Simulation summary

Within r2SCAN on PBEsol geometries, oxygen atoms randomly occupying nitrogen lattice sites in ditungsten nitride (space group #141) (36% of N sites, equivalent to 12.0 per 100 total lattice sites) is found to have a rough share of the projected density of states at the Fermi level (on W) of 95 %, a rough share of the projected density of states at the Fermi level (on N) of 3 % and a rough share of the projected density of states at the Fermi level (on O) of 2 %.

Within r2SCAN on PBEsol geometries, randomly placed Mo atoms on Al sites in Mo3Al (space group Pm-3n) (3.1 per 100 lattice sites, or 12% of the Al sites) is found to have a rough share of the projected density of states at the Fermi level (on Al) of 1 % and a rough share of the projected density of states at the Fermi level (on Mo) of 99 %.

Within r2SCAN on PBEsol geometries, randomly located tungsten vacancy defects (V_W) in tungsten silicide (space group #139) (37% of W sites, equivalent to 12.2 per 100 total lattice sites) (remark: many defects may have changed form on relaxing; a cell changed shape, which a film might not allow) is found to have a rough share of the projected density of states at the Fermi level (on W) of 60 % and a rough share of the projected density of states at the Fermi level (on Si) of 40 %.

Within r2SCAN on PBEsol geometries, antisite disorder in NiAl (space group Pm-3m) (long-range order parameter 0.51, where 1 is ordered and 0 random) (remark: a cell changed shape, which a film might not allow) is found to have a rough share of the projected density of states at the Fermi level (on Ni) of 92 % and a rough share of the projected density of states at the Fermi level (on Al) of 8 %.